Computed values

compound, symmetry, theory, bulk modulus [GPa]
RhMnBaP₂, "I-4m2, no. 119", PBEsol, 94